Simulation summary

G0W0 with the Bethe-Salpeter equation (from r²SCAN) gives tetragonal LiSiBO4 [I-4] (remark: estimated for the indirect exciton, with the direct one at 9.61 eV) a theoretical optical gap E_opt from G_0W_0 plus the Bethe-Salpeter equation of 9.06 eV.

G0W0 with the Wannier-Mott model (from r²SCAN) predicts that GaSe [Pbca] (remark: estimated for the indirect exciton, with the direct one at 2.45 eV, and with the binding by the Wannier-Mott model) has a theoretical optical gap E_opt from G_0W_0 plus the Bethe-Salpeter equation of 2.30 eV. In experiments on GaSe (phase not stated), the band gap is 2.09 eV (298 K).

G0W0 with the Bethe-Salpeter equation (from r²SCAN) gives monoclinic Mg3(PO4)2·8H2O [C2/c] a theoretical optical gap E_opt from G_0W_0 plus the Bethe-Salpeter equation of 7.86 eV, a lowest direct exciton energy (G0W0+BSE) of 7.86 eV and a theoretical excitonic binding energy entering the optical bandgap of 0.94 eV.

G0W0 with the Bethe-Salpeter equation (from r²SCAN) gives orthorhombic LaInO3 [Pnma] a theoretical optical gap E_opt from G_0W_0 plus the Bethe-Salpeter equation of 4.47 eV, a lowest direct exciton energy (G0W0+BSE) of 4.47 eV and a theoretical excitonic binding energy entering the optical bandgap of 0.26 eV.